hydroxylated α-cristobalite SiO2(101) (single silanols, 4.9 OH/nm²), band of the bend of OH bonded to Si (mixed with the motion of the slab's own bonds; the lower in wavenumber of 2 such; one mode per cell) at the reacting site after the step O-SiMe3* + ZnEt2 → O-ZnEt* + SiMe3Et (earlier: SiMe3(NMe2) binds at O-H and loses NMe2 as HNMe2), in-plane cell area of 1.6 nm²
functional: r2SCAN+rVV10
remark: not checked against measurements; the product may have lower forms; less sure, as it couples to atoms that were held
absolute IR intensity A per cell (E-field perpendicular to the surface): 30 km/mol

amorphous Si3N4 slab bearing 4.3 NH2 and 4.3 NH per square nanometer of surface, band of the antisymmetric N-H stretch of hydrogen-bonded NH2 bonded to Si (one mode per cell) at the reacting site after the step N-H* + SiMe3(NMe2) → N-SiMe3* + HNMe2, in-plane cell area of 1.2 nm²
functional: r2SCAN+rVV10
remark: not checked against measurements; one small patch, and a learned potential made the glass; the product may have lower forms
absolute IR intensity A per cell (E-field perpendicular to the surface): 1.3 km/mol

Ru(0001), with a quarter layer of O in hcp hollows (2×2), band of the antisymmetric Ti-N stretch of N bonded to two C and Ti (mixed with the rock of CH3 bonded to N; one mode per cell) at the reacting site after the step Ti(NMe2)4 → Ti(NMe2)3* + NMe2*, in-plane cell area of 1.0 nm²
functional: GGA-PBEsol
remark: not checked against measurements; the product may have lower forms
absolute IR intensity A per cell (E-field perpendicular to the surface): 6.6 km/mol

2×1-reconstructed (100) face of silicon with one hydrogen atom chemisorbed on every dimer atom, band of the C-C stretch of CH3 bonded to C (mixed with the rock of CH3 bonded to C; the 2nd highest in wavenumber of 3 such; one mode per cell) at the reacting site after the step Si-H* + Mo(NtBu)2(NMe2)2 → Si-Mo(NtBu)2(NMe2)* + HNMe2, in-plane cell area of 1.2 nm²
functional: r2SCAN+rVV10
remark: not checked against measurements; the product may have lower forms
absolute IR intensity A per cell (E-field perpendicular to the surface): 0.1 km/mol

bare (100) surface of TiN, band of the antisymmetric Ti-N stretch of N bonded to Mo and five Ti (mixed with the N-Mo stretch of Mo bonded to Cl, N and two O; the higher in wavenumber of 2 such; one mode per cell) at the reacting site after the step MoO2Cl2 → MoO2Cl* + Cl*, in-plane cell area of 1.2 nm²
functional: rev-vdW-DF2
remark: not checked against measurements; the product may have lower forms
absolute IR intensity A per cell (E-field perpendicular to the surface): 0.1 km/mol

hydroxylated α-Al2O3(0001), with 15.3 bridging OH per nm², band of the bend of OH bonded to two Al and Hf (the lower in wavenumber of 2 such; 2 modes per cell) at the reacting site before the step O-H* + O-Hf(OH)3* → (O)2Hf(OH)2* + H2O (earlier: HfCl4 binds at O-H and loses Cl as HCl, then H2O replaces the grafted group's Cl with OH, releasing HCl (three times)), 1.4 nm² cell
functional: GGA-PBEsol
remark: not checked against measurements; less sure, as it couples to atoms that were held; rough, from few k-points
infrared intensity per cell, sum of the two in-plane polarizations: 830 km/mol

amorphous InGaZnO4 surface model (OH coverage = 6.9 nm⁻²), band of the O-H stretch of OH bonded to Al and In (one mode per cell) at the reacting site after the step O-H* + AlMe3 → O-AlMe2* + CH4, in-plane cell area of 1.2 nm²
functional: GGA-PBEsol
remark: not checked against measurements; one small patch, and a learned potential made the glass; the product may have lower forms
absolute IR intensity A per cell (E-field perpendicular to the surface): 21 km/mol

hydroxylated monoclinic HfO2(-111), with 2.3 terminal OH and 2.3 bridging OH per nm², band of the bend of OH bonded to two Hf (the highest in wavenumber of 5 such; one mode per cell) at the reacting site after the step O-H* + TiCl4 → O-TiCl3* + HCl, 1.3 nm² cell
functional: r2SCAN+rVV10
remark: not checked against measurements; the product may have lower forms
absolute IR intensity A per cell (E-field perpendicular to the surface): 1.2 km/mol